| crystal | space group | case | functional | remark | result |
|---|---|---|---|---|---|
| RuCpEt(CO)2 adsorbed on amorphous HfO2 with 6.7 OH per nm² | - | molecularly adsorbed at 0.84 per nm² | r²SCAN+rVV10 | one small patch, and a learned potential made the glass | shortest hydrogen bond (O-H···O, from the surface's H to the acceptor) 2.10 Å; largest change in Ru-C bond length on adsorption -0.014 Å |
| the aqueous cleavage of the Si-N bond of Si(OSiH3)(NH2)2-NHSiH3 (a cluster model of silicon oxynitride) by OH⁻ | - | 3 further explicit waters, etchant at 1 mol/L, associative path | LC-ωPBE-D3(BJ)/SMD//B3LYP-D4 | this method missed its lab check; the change with temperature is unreliable; ωB97M-V's Si-N barriers are far below those from measured etch rates | log10 of the Eyring rate per bond in s⁻¹ (80 °C, 1 mol/L of etchant) 2.1 |
| aqueous species WO2Cl(OH)2(H2O)⁻ | - | singlet state, distorted octahedral geometry | B3LYP-D4/C-PCM with no outer waters | - | highest harmonic wavenumber 3812 cm-1 |
| dissociative electron ionisation of an isolated IrOBr molecule into IrBr⁺, atomic oxygen and 2 outgoing electrons | - | - | PBE0-D3(BJ)//ωB97X-D3(BJ) | not checked against measurements | thermochemical threshold energy at 0 K 13.77 eV |
| orthorhombic TiSi2 | Fddd | free-standing [010] nanowire (d = 1.32 nm), bulk cell with a < b < c, repeat unit: Ti27Si54, 81 atoms, 300 K, transport direction: wire axis, site-projected in atomic spheres | r2SCAN meta-GGA | partly reconstructed from the ideal cut; the k-mesh may miscount a channel | share of the ballistic conductance (on the undercoordinated atoms) 64.0 % |
| diethylzinc on a clean iridium (111) surface | - | coverage 0.98 per nm², reacted: split into ZnC2H5 (on Ir) and C2H5 (on Ir), 1 Zn-C bond opened | rev-vdW-DF2 | - | shortest bond from adsorbate C to surface Ir 2.14 Å |
| β-Si3N4(0001) with 6.0 NH2 and 6.0 NH per nm² | - | etch step (*N)SnF3 + HF(g) → *NH + SnF4(g) (HF breaking the last Sn-N back bond; once the site has reacted with 2 HF; Sn in place of the reacting Si atom; the site also has a dative bond to *NH; the site also has a dative bond to *NH2), 1.50 nm² cell | HSE06-D3(BJ)//r²SCAN+rVV10 | r2SCAN+rVV10 missed its lab check on barriers | activation barrier (from the adsorbed state) 1.31 eV; transition-state energy (relative to the separated reactants) 0.60 eV; reverse barrier (from the adsorbed products) 1.78 eV; overall barrier (largest rise from any state to a later one, desorption included) 2.64 eV |
| amorphous In-Ga-Zn-O (In:Ga:Zn = 1:3:6) | - | Ga atom (bonded to 5 O at 1.89 to 2.05 Å), quenched sample no. 1, free of defects | r²SCAN with semicore states | such values missed their lab check; a learned potential made the glass | quadrupole coupling C_Q of ⁷¹Ga 9.5 MHz |